Compound & Symmetry & Case & Theory & net moment change per monovacancy (ΔM_vac) [Bohr magnetons] \\
\hline
pyrochlore Gd2O7Ru2 & - & neutral O vacancy (V(O)) & r²SCAN+U & 0.00 \\
silver tantalum sulfide Ag3TaS4 & No. 215 & neutral Ag vacancy (V(Ag)) & DFT-r2SCAN & 0.00 \\
magnesium cadmium sulfide Mg2CdS3 & No. 9 & neutral Cd vacancy (V(Cd)) & r²SCAN+rVV10 & 0.00 \\
silver gallium telluride Ag2GaTe3 & No. 9 & neutral Te vacancy (V(Te)) & r²SCAN+rVV10 & 0.00 \\
MgCd3S4 & P-43m & neutral S vacancy & DFT-r2SCAN & 0.00 \\
X2-O5Sc2Si & No. 15 & neutral O vacancy (V(O)) & DFT-r2SCAN & 0.00 \\
BaYAuSe3 & Cmcm & neutral Se vacancy & DFT-HSE06 & 0.00 \\
Gd3YO6 & R-3 & neutral O vacancy & DFT-r2SCAN & 0.00 \\
La4Ti3O12 & R-3 & neutral O vacancy & DFT-HSE06 & 0.00 \\
CoGeNa2O4 & No. 7 & neutral O vacancy (V(O)) & r²SCAN+U & 0.00 \\
InNi2O6Sb & No. 146 & neutral O vacancy (V(O)) & DFT-r2SCAN & 0.00 \\
barium palladium oxide BaPdO2 & No. 63 & neutral O vacancy (V(O)) & DFT-r2SCAN & 0.00 \\
intermetallic SrAu2Ga2 & No. 129 & neutral Ga vacancy (V(Ga)) & DFT-r2SCAN & 0.00 \\
zinc nickel aluminum oxide ZnNiAl4O8 & No. 160 & neutral O vacancy (V(O)) & DFT-r2SCAN & 0.00 \\
scandium manganese germanide ScMnGe & No. 189 & neutral Mn vacancy (V(Mn)) & DFT-r2SCAN & 3.88 \\
intermetallic SrAu3In3 & No. 59 & neutral Au vacancy (V(Au)) & DFT-r2SCAN & 0.00 \\
intermetallic Mg8Au6Al & No. 148 & neutral Mg vacancy (V(Mg)) & DFT-r2SCAN & 0.00 \\
intermetallic MgHf3Pt2 & No. 227 & neutral Hf vacancy (V(Hf)) & DFT-r2SCAN & 0.00 \\
lanthanum magnesium titanium oxide La4MgTi3O12 & No. 2 & neutral O vacancy (V(O)) & DFT-r2SCAN & 0.00 \\
Cu2S2SiTe2Zn & No. 5 & neutral Cu vacancy (V(Cu)) & DFT-r2SCAN & 0.00 \\
As2O6Sr & No. 162 & neutral O vacancy (V(O)) & DFT-r2SCAN & 0.00 \\
magnesium zinc oxide Mg2ZnO3 & No. 71 & neutral O vacancy (V(O)) & DFT-r2SCAN & 0.00 \\
Sc2TiN3 & I4/mmm & neutral N vacancy & DFT-r2SCAN & 0.00 \\
ordered InTe0.5Se0.5 & No. 187 & neutral Se vacancy (V(Se)) & DFT-r2SCAN & 0.00 \\